DFT results

| Formula | Space group | Functional | Result |
|---|---|---|---|
| Cu$_4$Y$_3$Zn$_2$ | No. 38 | r²SCAN | unscreened free-electron (Drude) plasma energy 4.23 eV; minimum principal-axis bare plasma energy ħω_p,min 3.25 eV; energy of the lowest-lying plasmon 13.03 eV; Q$_{LSP}$ (−ε′/ε″) at 633 nm 0.10; solar absorptance of an opaque sample 36 %; T$_{lum}$ (film thickness 10 nm) 30 % |
| CoGa$_2$La$_2$ | No. 12 | r²SCAN | mean Bader charge on lanthanum atoms 1.14 e; mean Bader charge on cobalt atoms -0.53 e; mean Bader charge on gallium atoms -0.88 e |